Calculated properties

With DFT (PBEsol), we obtain for Ba₃CaPb₂O₈ in P3̄m1 a lowest optical phonon at the zone centre (negative if imaginary) of -119.8 cm⁻¹. Calculations on Mg₃STe₂ in P3m1 with PET-OMAD-S (machine-learned potential) yield a lowest optical phonon at the zone centre (negative if imaginary) of 22.12 cm⁻¹. Calculations on Mn₄Ga₂GeC in P3̄m1 with SevenNet-l3i5 (machine-learned potential) yield a lowest optical phonon at the zone centre (negative if imaginary) of 67.33 cm⁻¹. With hybrid DFT (HSE06), we obtain for cubic Laves phase HfMo₂ a lowest optical phonon at the zone centre (negative if imaginary) of 146.2 cm⁻¹. With MACE-MPA-0 (machine-learned potential), we obtain for TaSnSi4CGe5 in R3 a lowest optical phonon at the zone centre (negative if imaginary) of -69.44 cm⁻¹. Calculations on Sr2RhZn in R3m with SevenNet-l3i5 (machine-learned potential) yield a lowest optical phonon at the zone centre (negative if imaginary) of 76.77 cm⁻¹. With PET-MAD-S 1.6+D3(BJ) (machine-learned potential), we obtain for C₂₀H₁₂As₄S₄ in C2/c a lowest optical phonon at the zone centre (negative if imaginary) of 15.09 cm⁻¹. With DFT (PBEsol), we obtain for RbZn2Cl5 in C2 a lowest optical phonon at the zone centre (negative if imaginary) of 17.60 cm⁻¹, a mean electronic relative permittivity of 2.841 and a long-wavelength refractive index (mean over directions) of 1.685. Calculations on Ti2ZnGa3 in Cmmm with DFT (PBEsol) yield a lowest optical phonon at the zone centre (negative if imaginary) of 126.7 cm⁻¹. Calculations on Zn5In2S8 in I-4m2 with DFT (PBEsol) yield a lowest optical phonon at the zone centre (negative if imaginary) of 49.58 cm⁻¹. Calculations on TiSn2PtSe8 in P2/m with vdW-DF2 yield a lowest optical phonon at the zone centre (negative if imaginary) of -91.61 cm⁻¹. With PET-OMat-S (machine-learned potential), we obtain for SrSc₂HfO₆ in P6̄m2 a lowest optical phonon at the zone centre (negative if imaginary) of -282.1 cm⁻¹. With EAM (force field), we obtain for Fe5PtPdNi in Amm2 a lowest optical phonon at the zone centre (negative if imaginary) of 79.05 cm⁻¹. As measured, unstrained SiO2 (amorphous) has an electronic permittivity of 2.13 and a refractive index of 1.46 (infrared). Calculations on SiO₂ (silica) in P2₁/c (-1.5% biaxial strain in the (100) plane) with DFT (PBEsol) yield a lowest optical phonon at the zone centre (negative if imaginary) of 17.23 cm⁻¹, a mean electronic relative permittivity of 2.160 and a long-wavelength refractive index (mean over directions) of 1.470. Calculations on a two-dimensional crystal of C₃NH₅Cl with DFT (r2SCAN) yield a lowest optical phonon at the zone centre (negative if imaginary) of 15.66 cm⁻¹. With DFT (r2SCAN), we obtain for Ti₂FeIr₂PdAl₂ in P4̄m2 a lowest optical phonon at the zone centre (negative if imaginary) of 110.8 cm⁻¹. Calculations on AgZn₅ in P6̄2m with PET-OMAD-S (machine-learned potential) yield a lowest optical phonon at the zone centre (negative if imaginary) of 93.23 cm⁻¹. With SevenNet-0 (machine-learned potential), we obtain for YCuO₃ in R3̄c a lowest optical phonon at the zone centre (negative if imaginary) of -96.41 cm⁻¹. Calculations on Ag₃AuZn in C2/c with PET-OMat-S (machine-learned potential) yield a lowest optical phonon at the zone centre (negative if imaginary) of 29.91 cm⁻¹. With MACE-MPA-0 (machine-learned potential), we obtain for CrCo5 in Amm2 a lowest optical phonon at the zone centre (negative if imaginary) of 118.8 cm⁻¹. Calculations on C₁₃H₁₀N₄S₅ in C2 with rVV10 yield a lowest optical phonon at the zone centre (negative if imaginary) of -31.07 cm⁻¹. With PET-OMat-S (machine-learned potential), we obtain for MnGa₂SbO₈ in Cmmm a lowest optical phonon at the zone centre (negative if imaginary) of 80.51 cm⁻¹. With PET-OMat-S (machine-learned potential), we obtain for Ta₂MnPd₉ in P4/mmm a lowest optical phonon at the zone centre (negative if imaginary) of 65.60 cm⁻¹. With GFN1-xTB (tight binding), we obtain for NbWMoS₆ in P3m1 (remark: doubtful: it relaxed to a cell whose proportions differ from the given one's by over 8%) a lowest optical phonon at the zone centre (negative if imaginary) of 18.14 cm⁻¹. With DFT (PBEsol), we obtain for TaRh₆Al₅ in Cmmm a lowest optical phonon at the zone centre (negative if imaginary) of 114.1 cm⁻¹. With r²SCAN+D3(BJ), we obtain for C₈H₅NiS₅ in P2₁ (at 6 GPa) a lowest optical phonon at the zone centre (negative if imaginary) of 37.52 cm⁻¹. Calculations on PdAu₈ in I4/mmm with MACE-MPA-0 (machine-learned potential) yield a lowest optical phonon at the zone centre (negative if imaginary) of 63.70 cm⁻¹. With DFT (LDA), we obtain for RbLiHgSe₂ in I4̄m2 a lowest optical phonon at the zone centre (negative if imaginary) of 59.59 cm⁻¹. With PET-OMat-S (machine-learned potential), we obtain for TiZr₃Pt₄ in Pmmm a lowest optical phonon at the zone centre (negative if imaginary) of -41.12 cm⁻¹. Calculations on LaMnTiPb₂ in I4̄m2 with DFT (r2SCAN) (remark: not the ground state; doubtful) yield a lowest optical phonon at the zone centre (negative if imaginary) of 26.52 cm⁻¹. Calculations on Al₂NP in R3m with rev-vdW-DF2 yield a lowest optical phonon at the zone centre (negative if imaginary) of 151.2 cm⁻¹, a reflectance at 589 nm of 25.13 %, a refractive index at 589 nm of 3.000, an extinction coefficient at 589 nm of 0.170, a refractive index at 193 nm of 2.191 and an extinction coefficient at 193 nm of 2.079. Calculations on KInCl3 in R3 with DFT (PBEsol) yield a lowest optical phonon at the zone centre (negative if imaginary) of 54.24 cm⁻¹, a mean electronic relative permittivity of 3.543 and a long-wavelength refractive index (mean over directions) of 1.882.